Computed values

ordered In<sub>0.75</sub>Ga<sub>0.25</sub>N in Cm, Ga<sub>i</sub> (q = 0) center, 32-atom supercell, referenced to the pure elements | r2SCAN+D3(BJ)-ATM | energy of formation 4.66 eV
Cr<sub>4</sub>V<sub>5</sub> in I4/mmm | DFT (LDA) (remark: doubtful: it includes the strain energy of another functional's geometry) | ΔH<sub>f</sub> -0.06 eV/atom
Al<sub>5</sub>GaN<sub>3</sub>As<sub>3</sub> in P1 | r2SCAN+D3(BJ) | DOS near E<sub>F</sub> (about ±0.4 eV) 0.149 states/eV per atom
SnPd<sub>2</sub>Ca (100) in Pna2<sub>1</sub>, film thickness 7.5 Å | MACE-MPA-0 (machine-learned potential) | γ<sub>surf</sub> 0.83 J/m^2